[DD-PBE0 on HSE06 geometries] rutile stannic oxide [P4₂/mnm], chromium at the tin position (Cr_{Sn}), charge -1, spin 3/2, about D2h symmetry, nucleus: Cr with 6 O at 2.02 to 2.03 Å, part of the defect and with the most spin (remark: transition-metal guests' couplings missed their lab check; the orbital term is left out, and may be large): isotropic ⁵³Cr hyperfine coupling constant = 31.3 MHz, ⁵³Cr dipolar hyperfine coupling A_dip (A∥ = A_iso + 2A_dip) = 1.07 MHz